Task: estimate the r²SCAN+U result for FeSn(PO4)2 [P21/m].
Answer: cv at 298 K 0.539 kJ/(kg K)

Task: estimate the DFT (r2SCAN) result for orthorhombic CaZr2TeO8 [Cmmm, #65].
Answer: cv at 298 K 0.471 kJ/(kg K)

Q: What does DFT (r2SCAN) give for PdP3O9 [P-1]?
A: The cv at 298 K is 0.585 kJ/(kg K).

Q: What does r²SCAN+U give for monoclinic CeH2CP2O6 [C2/m, #12]?
A: The cv at 298 K is 0.549 kJ/(kg K).

Task: estimate the DFT (r2SCAN) result for trigonal InAlTeO6 [P-31c, #163].
Answer: cv at 298 K 0.427 kJ/(kg K)

Q: What does DFT (r2SCAN) give for Sr2MgGe2O7 [P-421m]?
A: The cv at 298 K is 0.497 kJ/(kg K).

Q: What does DFT (r2SCAN) give for rhombohedral caesium hexafluoroarsenate (CsAsF6) [R-3, #148]?
A: The cv at 298 K is 0.494 kJ/(kg K).

Q: What does DFT (r2SCAN) give for Sr2Pt3O8 [R-3m]?
A: The cv at 298 K is 0.275 kJ/(kg K).

Task: estimate the r²SCAN+rVV10 result for monoclinic ZnPSeS2 [C2/m, #12].
Answer: cv at 298 K 0.457 kJ/(kg K)

Task: estimate the DFT (r2SCAN) result for monoclinic Ag6V2O5(AsO4)2 [C2/c, #15].
Answer: cv at 298 K 0.409 kJ/(kg K)

Task: estimate the r²SCAN+U result for orthorhombic SnVO4 [Cmmm, #65].
Answer: cv at 298 K 0.469 kJ/(kg K)

Task: estimate the r²SCAN+rVV10 result for cubic Cd3ZnTe4 [P-43m, #215].
Answer: cv at 298 K 0.213 kJ/(kg K)

Q: What does DFT (r2SCAN) give for Ruddlesden-Popper Sr2TiO4 [I4/mmm]?
A: The cv at 298 K is 0.499 kJ/(kg K).

Q: What does DFT (r2SCAN) give for monoclinic lead titanium oxide (PbTiO3) [P21/m, #11]?
A: The cv at 298 K is 0.326 kJ/(kg K).

Task: estimate the DFT (r2SCAN) result for monoclinic Ag5AuF4 [Cm, #8].
Answer: cv at 298 K 0.290 kJ/(kg K)

Q: What does DFT (r2SCAN) give for orthorhombic LaY7O12 [I212121, #24]?
A: The cv at 298 K is 0.427 kJ/(kg K).

Task: estimate the DFT (r2SCAN) result for monoclinic sodium phosphate dibasic (Na2HPO4) [P21/c, #14].
Answer: cv at 298 K 0.902 kJ/(kg K)

Task: estimate the r²SCAN+rVV10 result for tetragonal HgCd3Te4 [P-4m2, #115].
Answer: cv at 298 K 0.186 kJ/(kg K)

Q: What does r²SCAN+rVV10 give for orthorhombic InGaS3 [Cmc21, #36]?
A: The cv at 298 K is 0.401 kJ/(kg K).

Q: What does DFT (r2SCAN) give for monoclinic calcium tellurite (CaTeO3) [P21, #4]?
A: The cv at 298 K is 0.459 kJ/(kg K).

Q: What does r²SCAN+U give for monoclinic Mg2NiO3 [C2/m, #12]?
A: The cv at 298 K is 0.729 kJ/(kg K).

Task: estimate the DFT (r2SCAN) result for sodalite-type C4A3.
Answer: cv at 298 K 0.751 kJ/(kg K)

Task: estimate the DFT (r2SCAN) result for cubic Ag3AuS2 [I4132, #214].
Answer: cv at 298 K 0.245 kJ/(kg K)

Task: estimate the DFT (r2SCAN) result for Cu2ZnGeTeS3 [Cm].
Answer: cv at 298 K 0.376 kJ/(kg K)